Calculated properties

Crystal	Symmetry	Case	Theory	Second-order elastic constant C11 [GPa]	Second-order elastic constant C12 [GPa]	Second-order elastic constant C13 [GPa]	Second-order elastic constant C33 [GPa]	Second-order elastic constant C44 [GPa]
copper dialuminide (CuAl2)	I4/mmm	lattice fixed to that of RuAl2	MACE-MPA-0 (machine-learned potential)	89.89	127.0	132.2	117.8	48.56
PbZnSeTe	R3m	-	PET-OMat-S (machine-learned potential)	0.50	68.95	0.16	17.54	-49.10